Simulation summary

crystal, space group, system, method, remark, result
Lu2S2Te, #71, -, DFT (r2SCAN), -, volume 28.2 Å³ per atom
ZrNb3Se8, #166, "ε_biax = +2.4% in the (0001) plane, all other strains zero", rev-vdW-DF2, -, calculated band gap 0.00 eV
L12 Pt3Ag, #221, uniaxial [111] strain of +2.25%, DFT (PBEsol), -, calculated band gap 0.00 eV
FeMnPt3Ni, #99, pressurized to 4 GPa, DFT (r2SCAN), not the ground state, calculated band gap 0.00 eV
PbGe3O8, #12, -, DFT (PBEsol), without LO-TO splitting, highest zone-center phonon frequency 760 cm⁻¹
In3GaAl2As6, #8, "ε_biax = +2.4% in the (001) plane, all other strains zero", r2SCANh, -, calculated smallest direct gap 0.953 eV; median energy of the optical transitions 4.325 eV
scheelite-type ZrSiO4, -, -0.75% biaxial strain parallel to (110), DFT (PBEsol), doubtful, hole mass (harmonic mean over directions) 1.486 m_e
Cd2Pb2SSe2Te, Amm2, -, DFT (PBEsol), -, volume 31.1 Å³ per atom
La2InTe, #166, R-3m ordering, DFT (PBEsol), -, lattice constant a 4.351 Å; lattice constant c 24.34 Å; density 6.496 g/cm³; mean distance to the nearest neighbour 3.211 Å
AgGaOS, #14, -, DFT (PBEsol), -, onset of strong absorption (10 per μm) 2.781 eV; reflectance at 589 nm 21.22 %; refractive index at 589 nm 2.687; extinction coefficient at 589 nm 0.221; refractive index at 193 nm 1.707; extinction coefficient at 193 nm 1.552
KNiRhCl6, P312, -, DFT (PBEsol), -, volume 24.9 Å³ per atom
Sb3Se3O, #176, -, WC, doubtful, density of states within about 0.4 eV of the Fermi level 0.278 states/eV per atom
K3AsP2, #15, uniaxial [100] strain of -0.8%, DD-r2SCANH, -, calculated band gap 1.39 eV
TeAsI, #12, -, LAK, -, hole mass (harmonic mean over directions) 0.899 m_e
BaTi2AlO6, Cm, "+2% uniaxial strain along [001], other dimensions held", hybrid DFT (HSE06), -, net magnetic moment 0.10 μB per atom
K4AuI2Cl, #74, -, hybrid DFT (HSE06), -, energy relative to the P-1 order -4.183 meV/atom
CaPd4O8, R-3m, +1.5% biaxial strain in the (0001) plane, DFT (LDA), "doubtful: the average over energy may be far from the value at the Fermi level itself, and can even change the other way", density of states within about 0.4 eV of the Fermi level 0.755 states/eV per atom
Ir7Ge3Si, P-6m2, -, hybrid DFT (HSE06), -, calculated band gap 0.00 eV
Zr6MoWN12, #8, uniaxial [010] strain of +0.5%, DFT (r2SCAN), -, mean electron effective mass 0.96 electron masses
HgSnBi2, P42/mmc, -, HISS, -, density of states within about 0.4 eV of the Fermi level 0.466 states/eV per atom
Ni2Ag2Cu3Al3, #8, -, DFT (LDA), -, calculated band gap 0.00 eV
Ta4CoNi, Cmme, -, DFT (r2SCAN), -, volume 15.4 Å³ per atom
Au5Co, #65, -, DFT (LDA), -, density of states within about 0.2 eV of the Fermi level 1.185 states/eV per atom; spin polarisation near the Fermi level -74.94 %; largest spin moment on one atom 1.647 μB
MgMn2O8, #164, -, rVV10, -, volume 13.7 Å³ per atom